With ωB97X-V, we obtain for an intermediate in the gas-phase ligand-exchange reaction WO(CH3)2F2 + Al(CH3)3 → WO(CH3)3F + Al(CH3)2F (singlet state, after bond formation but before bond cleavage) a Hirshfeld charge of the first reactant fragment of -0.06 e.
Calculations on the product-side complex on the gas-phase ligand-exchange pathway from WH(O)F3 + AlH3 to WH2(O)F2 + AlH2F (S = 0) with ωB97X-V yield a Hirshfeld charge of the first reactant fragment of -0.35 e.
With ωB97X-V, we obtain for the reactant complex of the gas-phase ligand exchange Ni(acac)2 + SiH2I2 → Ni(acac)I + SiH2IOC(CH3)(CHC(CH3)(O)) (triplet; acac: acetylacetonate) a Hirshfeld charge of the first reactant fragment of -0.04 e and a net spin population on the first reactant fragment of 1.97.
With ωB97X-D3(BJ), we obtain for an intermediate of the gas-phase reaction Mo(N(CH3)2)4 + cyclo[NHSiH2NHSiH2] → Mo(NHSiH2NHSiH2N(CH3)2)(N(CH3)2)3 (singlet, with both the old and the new bonds; second reactant: a molecular model of a silazane ring of two Si; surface modeled: silicon nitride) a Hirshfeld charge of the first reactant fragment of 0.28 e.